cubic CsPbCl3 in Pm-3m by PBE+D3 -> formation energy -1.72 eV per atom